Computed values

At the GFN1-xTB (tight binding) level, GeSn9 (space group R3m, #160) (+3% biaxial strain in the (0001) plane) shows a mean atomic volume of 34 Å³ per atom.
At the r²SCAN level, Fe4RuV (space group F-43m, #216) (remark: doubtful) shows a mean atomic volume of 13 Å³ per atom.
At the r²SCAN+SOC level, As2Ga4InP3 (space group I-4m2, #119) shows a mean atomic volume of 22 Å³ per atom.
At the MACE-MPA-0 (machine-learned potential) level, chalcopyrite CuGaTe2 shows a mean atomic volume of 28 Å³ per atom.
At the GGA-PBEsol level, AlSr (space group Cmcm, #63) shows a mean atomic volume of 33 Å³ per atom.
According to MACE-MPA-0 (machine-learned potential), In2N4SiZn (space group Pm, #6) has a mean atomic volume of 14 Å³ per atom.
At the HSE level, Al2In3N3Sb2 (space group R3m, #160) shows a mean atomic volume of 20 Å³ per atom.
At the AM05 level, K2CaGe2S4 (space group C2/m) shows a mean atomic volume of 25 Å³ per atom.
According to r²SCAN, Rb2Cd2F4BrCl (space group I4mm) has a mean atomic volume of 24 Å³ per atom.
According to LDA, Al4AsPSb2 (space group I-4, #82) has a mean atomic volume of 24 Å³ per atom.
At the HSE level, Ag4GaPt2Si (space group P-6m2, #187) shows a mean atomic volume of 17 Å³ per atom.
At the r²SCAN+SOC level, AuInSTe (space group Cc, #9) shows a mean atomic volume of 30 Å³ per atom.
At the PET-OMat-S (machine-learned potential) level, GeHg2P4Sn (space group I-4, #82) shows a mean atomic volume of 25 Å³ per atom.
At the SevenNet-l3i5+D3(BJ) (machine-learned potential) level, YSbS4 (space group P2/m) shows a mean atomic volume of 23 Å³ per atom.
At the r²SCAN+D3(BJ)+SOC level, CdHgS2 (space group Cm, #8) shows a mean atomic volume of 25 Å³ per atom.
At the HSE level, AlGa2Ir3 (space group P4/mmm, #123) shows a mean atomic volume of 14 Å³ per atom.